DFT results

gaseous CClBr3⁻, doublet, anion of: tribromochloromethane / ωB97X-D3(BJ) / Hirshfeld partial charge on carbon: -0.11 e / Hirshfeld partial charge on chlorine: -0.09 e / minimum Hirshfeld charge on a single Br atom: -0.58 e / most positive stockholder (Hirshfeld) charge of any Br atom: -0.11 e / Hirshfeld Nα − Nβ for the C atom: 0.45 / Hirshfeld Nα − Nβ for the Cl atom: 0.07
gaseous CBr2I2⁺, doublet, rearranged, cation of: dibromodiiodomethane / ωB97X-D3(BJ) / Hirshfeld partial charge on carbon: -0.07 e / charge on each bromine atom by Hirshfeld partitioning: 0.13 e / charge on each iodine atom by Hirshfeld partitioning: 0.41 e / Hirshfeld Nα − Nβ for the C atom: 0.03 / Hirshfeld spin on each Br: 0.00 / Hirshfeld spin on each I: 0.49
gaseous CHCl2I⁺, doublet, cation of: dichloroiodomethane / ωB97X-D3(BJ) / Hirshfeld partial charge on carbon: 0.01 e / Hirshfeld partial charge on hydrogen: 0.10 e / minimum Hirshfeld charge on a single Cl atom: 0.12 e / most positive stockholder (Hirshfeld) charge of any Cl atom: 0.18 e / Hirshfeld partial charge on iodine: 0.58 e / Hirshfeld Nα − Nβ for the C atom: 0.01
gaseous CHF2Br⁻, doublet, in loosely held pieces, anion of: bromodifluoromethane / ωB97X-D3(BJ) / Hirshfeld partial charge on carbon: 0.03 e / Hirshfeld partial charge on hydrogen: 0.04 e / charge on each fluorine atom by Hirshfeld partitioning: -0.12 e / Hirshfeld partial charge on bromine: -0.84 e / Hirshfeld Nα − Nβ for the C atom: 0.71 / Hirshfeld Nα − Nβ for the H atom: 0.06
gaseous H2CS⁻, doublet, anion of: thioformaldehyde / ωB97X-D3(BJ) / Hirshfeld partial charge on carbon: -0.35 e / Hirshfeld partial charge on sulfur: -0.61 e / charge on each hydrogen atom by Hirshfeld partitioning: -0.02 e / Hirshfeld Nα − Nβ for the C atom: 0.53 / Hirshfeld Nα − Nβ for the S atom: 0.39 / Hirshfeld spin on each H: 0.04
gaseous CClBr2⁻, singlet, anion of: dibromochloromethyl radical / ωB97X-D3(BJ) / Hirshfeld partial charge on carbon: -0.24 e / Hirshfeld partial charge on chlorine: -0.22 e / charge on each bromine atom by Hirshfeld partitioning: -0.27 e